Simulation summary

HfZrCB (P4/mmm, No. 123) / DFT (LDA) / elastic constant C13: 94.46 GPa / elastic constant C33: 459.8 GPa / elastic constant C44: 115.8 GPa / Poisson's ratio (Hill average): 0.238 / longitudinal speed of sound in a polycrystal: 6.538 km/s / transverse speed of sound in a polycrystal: 3.833 km/s
Cu2SnS3 (Imm2), +1% biaxial strain in the (001) plane / DFT-HSE06 (remark: doubtful) / calculated smallest direct gap: 0.576 eV
aluminum niobate (Cmmm, No. 65) / DFT-PBEsol / lowest optical phonon at the zone centre (negative if imaginary): -50.03 cm⁻¹
SrTl2O2 (R-3m), on the lattice of CaTl2O2 / HSE06+D3(BJ) / calculated smallest direct gap: 2.321 eV
HfPdCuIn (F-43m, No. 216), +3% equibiaxial strain in (110) / HSE03 / lowest optical phonon at the zone centre (negative if imaginary): 84.31 cm⁻¹
CdHg3STe3 (Amm2, No. 38) / DFT-r2SCAN / volume: 32.9 Å³/atom
CdPb3Ga4O10 (P1, No. 1) / DFT-PBEsol / bulk modulus: 39 GPa
Be5Pt (F-43m, No. 216), -1.2% equibiaxial strain in (001) / MS0 / volume: 8.5 Å³/atom
YAlF6 (Fm-3m, No. 225) / PET-MAD-S 1.6 (machine-learned potential) / longitudinal speed of sound in a polycrystal: 7.135 km/s / transverse speed of sound in a polycrystal: 3.779 km/s / elastic Debye temperature: 501.2 K
Ba2Sb (I4/mmm, No. 139), -1% [110] uniaxial strain / DFT-r2SCAN (remark: doubtful) / density of states within about 0.2 eV of the Fermi level: 0.462 states/eV per atom
Sc2CH2 (P-3m1, No. 164) / AM05 / volume: 10.5 Å³/atom
Zn4TeSe3 (P-43m, No. 215) / DFT-PBEsol (remark: doubtful) / mean electronic relative permittivity: 7.984 / mean lattice thermal conductivity at 300 K: 12.88 W/(m K) / mean lattice thermal conductivity at 300 K with a single isotope of each element: 13.40 W/(m K) / long-wavelength refractive index (mean over directions): 2.826